YTlGeBr6 (P312) by HSE06 -> ΔEf -1.41 eV atom⁻¹
Ba2CaB2S6 (C2/m) by PBEsol -> ΔEf -1.42 eV atom⁻¹
PtTe (P6_3/mmc) by PBEsol -> ΔEf -0.21 eV atom⁻¹
BaPt2CuGa4 (R-3m) by PBEsol -> ΔEf -0.53 eV atom⁻¹